{"compound": "Ba3YPt2O9", "space_group": "P-3m1", "method": "DFT-r2SCAN", "mean Bader basin volume (Ba) [Å³]": 21.9, "mean Bader basin volume (Y) [Å³]": 11.6, "mean Bader basin volume (Pt) [Å³]": 11.7, "mean Bader basin volume (O) [Å³]": 12.4}
{"compound": "Mg2CoNb2O8", "space_group": "C2/c", "method": "DFT-HSE06", "calculated least direct gap [eV]": 4.07}
{"compound": "monoclinic CsTlWS4", "space_group": "P21/m, monoclinic", "method": "r2SCAN+rVV10", "elastic constant (C44) [GPa]": 5.0, "elastic constant (C55) [GPa]": 6.5, "elastic constant (C66) [GPa]": 3.7, "elastic constant (C15) [GPa]": -1.5, "elastic constant (C25) [GPa]": 0.2, "elastic constant (C35) [GPa]": 3.9}
{"compound": "monoclinic Mg2Ag5", "space_group": "C2/c, monoclinic", "method": "DFT-r2SCAN", "width of hyperbolic range [eV]": 0.00, "mean interband ε2 from 800 to 2500 nm": 39}